Calculated properties

Within r²SCAN+rVV10, a freestanding ZrO₂ membrane with (111) faces and 5 cation layers, derived from the monoclinic P21/c polymorph (clean film held at +3% biaxial lattice strain) (remark: not checked against measurements; the k-mesh can miss a band edge) is found to have an electron affinity (EA) based on the bulk conduction band edge, averaged over the top and bottom surfaces of 2.98 eV.